Computed values

Calculations on monoclinic Al<sub>8</sub>P<sub>5</sub>As<sub>3</sub> (Pm) with GFN1-xTB (tight binding) yield an energy relative to the Amm2 order with 38% unlike pairs of -4.310 meV/atom.